Calculations on the tetragonal Ba1 Bi1 Cd1 F1 (100) surface [P4/nmm] (4.6 Å thick) with HISS+SOC yield a theoretical Eg of 0.75 eV.
With r²SCAN, we obtain for Nb at the Pd position (NbPd) in 1T-palladium ditelluride (1/9 substitution) a length of lattice vector a of 4.015 Å, a lattice constant c of 5.532 Å, a mean distance between the dopant and its 6 nearest neighbours of 2.781 Å and a change in average atomic volume of 3.066 %.
With EAM (force field), we obtain for the tetragonal Ag1 Pt1 (110) surface [P4/nmm] (7.9 Å thick) an E_surf of 1.58 J/m2.
Calculations on Cu at the Pt position (CuPt) in orthorhombic Nb1 Pt1 Si1 [Pnma] (1/8 substitution) with TASK yield a density of states within about 0.4 eV of the Fermi energy of 0.448 states/eV per atom.